Simulation summary

PdAgC4N4 [Cmcm] | rVV10 (remark: without LO-TO splitting) | highest zone-center phonon frequency 2189 cm⁻¹
vanadium (V) [Pm-3n, cubic] | GAM | density of states within about 0.2 eV of the Fermi level 1.143 states/eV per atom | energy relative to the bcc structure 45.51 meV/atom